Simulation summary

We ran HSE06 on r²SCAN geometries on an O atom (bonded to 3 Ga; 3.41 Å from the defect) at an O vacancy (charge +2; the missing O was bonded to 3 Ga; nearest metals Ga at 1.5 Å, Ga at 2.0 Å, Ga at 2.8 Å, Ga at 3.0 Å and Ga at 3.4 Å) in a-GaZnO (Ga:Zn = 5:1) (remark: such values missed their lab check; a learned potential made the glass; the sign means little, as η is near 1) and found that its quadrupole coupling C_Q of ¹⁷O is 4.01 MHz.